Computed values

At the PBEsol level, monoclinic MgZnW2O8 [P2] (at p = 12 GPa) shows a calculated direct band gap of 2.986 eV. At the r2SCAN level, GeSc2SeTe3 [Imm2] (at 1.5 GPa) shows an a of 5.734 angstrom, a cell length b of 5.761 angstrom, a length of lattice vector c of 11.52 angstrom, a mass density of 5.446 g cm⁻³, a ⟨dNN⟩ of 2.803 angstrom and a shortest Se–neighbor distance in the first coordination shell of 2.678 angstrom. At the PET-OMAD-S (machine-learned potential) level, orthorhombic La2PtAlPb2 [Imm2] (remark: without LO-TO splitting) shows a highest phonon wavenumber at q = 0 (without LO–TO splitting) of 316 1/cm. According to PET-OMat-S+D3(BJ) (machine-learned potential), hexagonal SnMoS4 [P-6m2] (uniaxial [0001] strain of +1.5%) has an elastic strain energy of 0.700 meV/atom and a longitudinal stress in uniaxial tension (+) or compression (−) of 0.713 GPa.